DFT results

## peroxide defect formed by hole self-trapping (charge state +2) in amorphous In-Ga-Zn-O (In:Ga:Zn = 10:1:1), on atoms within a few Å of an O site at the top of the valence band, originally bonded to Ga at 1.90 Å, Zn at 2.07 Å, In at 2.20 Å, In at 2.27 Å
DFT-HSE06 results
remark: a learned potential made the glass; not checked against measurements, and a related check on crystals missed; a single hole may be bound too weakly; one site in one model
effective electron correlation energy (U): -0.98 eV

## threefold-coordinated Si atom with one dangling bond and three C neighbours, near the interface between SiO<sub>2</sub> and 4H-SiC(1-100), 0.4 Å into the 4H-SiC from interface 2
TASK results
remark: one site in one model; a nearby site is lower; a lower state of another sort isn't counted; the same calculation in HSE06 failed its lab check
disproportionation energy U_eff for 2 D^q → D^(q+1) + D^(q−1), q = 0: 0.40 eV

## interstitially incorporated O<sub>2</sub> molecule in amorphous InGaZnO<sub>4</sub> prepared by melt quenching at 270 K/ps, at a site beside a void where it rests at charge 0 as a triplet O2 molecule, with O bonded to no metal, and O bonded to no metal
DFT-HSE06 results
remark: a learned potential made the glass; not checked against measurements, and a related check on crystals missed; one site in one model
effective electron correlation energy (U): 0.01 eV

## interstitial H near the interface of Si4O5N2 on Si(001), 0.9 Å into the Si from interface 1, bonded to 1 N at charge +1, bonded to 1 Si at charge -1
DFT-HSE06 results
remark: one site in one model; a lower state of another sort isn't counted; its depth differs with its charge; this method missed its lab check
disproportionation energy U_eff for 2 D^q → D^(q+1) + D^(q−1), q = 0: -1.41 eV

## Si dangling bond (Si_2O≡Si•) near the interface of the HfO<sub>2</sub>/SiO<sub>2</sub> stack with Si(001) (model 2), 0.6 Å into the Si from interface 4, the lower (001) face of Si against SiO2
DFT-HSE06 results
remark: one site in one model; this method failed its lab check
disproportionation energy U_eff for 2 D^q → D^(q+1) + D^(q−1), q = 0: 0.93 eV

## an interstitial O2 molecule in amorphous In-Ga oxide (In:Ga = 1:1), at a site beside a void where it rests at charge 0 as a triplet O2 molecule, with O bonded to no metal, and O bonded to In at 2.44 Å
HISS results
remark: a learned potential made the glass; not checked against measurements, and a related check on crystals missed; one site in one model
effective electron correlation energy (U): 0.91 eV

## O-vacancy defect near the SiO<sub>2</sub>/Si(001) interface, structure 3, 2.7 Å into the amorphous SiO2 from interface 1, at a site bonded to 2 Si
DFT-r2SCAN results
remark: one site in one model; not converged with the cell's size; the same calculation in HSE06 missed its lab check
disproportionation energy U_eff for 2 D^q → D^(q+1) + D^(q−1), q = +1: -3.40 eV

## V_Ge near the interface of a pseudomorphic Si<sub>0.75</sub>Ge<sub>0.25</sub> epilayer on Si(001), 7.6 Å into the Si0.75Ge0.25 from interface 1, at a site bonded to 2 Ge + 2 Si
DFT-r2SCAN results
remark: one site in one model; the same calculation in HSE06 missed its lab check
disproportionation energy U_eff for 2 D^q → D^(q+1) + D^(q−1), q = +1: 0.10 eV
disproportionation energy U_eff for 2 D^q → D^(q+1) + D^(q−1), q = 0: 0.44 eV

## interstitial H near the interface of Al2O3 on Al0.25Ga0.75N(0001), 1.4 Å into the amorphous Al2O3 from interface 1, the Ga face, (0001), of Al0.25Ga0.75N against Al2O3, bonded to 1 H at charge +1, bonded to 1 Al + 1 Ga at charge -1
DFT-HSE06 results
remark: one site in one model; the defect moves or rebonds away from this site; its depth differs with its charge; this method missed its lab check
disproportionation energy U_eff for 2 D^q → D^(q+1) + D^(q−1), q = 0: -0.57 eV

## N on O's site in amorphous In-Ga oxide (In:Ga = 3:1), at an O site originally bonded to Ga at 2.01 Å, In at 2.07 Å, In at 2.08 Å, In at 2.28 Å
HISS results
remark: a learned potential made the glass; not checked against measurements, and a related check on crystals missed; a single hole may be bound too weakly; one site in one model
effective electron correlation energy (U): -0.26 eV

## oxygen interstitial defect in amorphous In-Ga-Zn oxide of metal composition In:Ga:Zn = 3:1:1, at a site where it rests at charge 0 as a peroxide ion, with O bonded to In at 2.16 Å, In at 2.19 Å, and O bonded to In at 2.16 Å, In at 2.19 Å, Zn at 2.48 Å
HSE06 (relaxed in HSE06) results
remark: a learned potential made the glass; not checked against measurements, and a related check on crystals missed; one site in one model
effective electron correlation energy (U): -0.17 eV

## an interstitial O2 molecule in amorphous Ga-Zn oxide (Ga:Zn = 1:1), at a site beside a void where it rests at charge 0 as a triplet O2 molecule, with O bonded to Zn at 2.46 Å, and O bonded to no metal
HISS results
remark: a learned potential made the glass; not checked against measurements, and a related check on crystals missed; one site in one model
effective electron correlation energy (U): -0.15 eV